rhombohedral Ca$_{6}$SiGeN$_{6}$ (R3, No. 146)
functional: DFT-LDA
remark: doubtful: it includes the strain energy of another functional's geometry
mixing energy relative to Ca$_{3}$GeN$_{3}$ and Ca$_{3}$SiN$_{3}$ in the R-3 structure: -6.092 meV per atom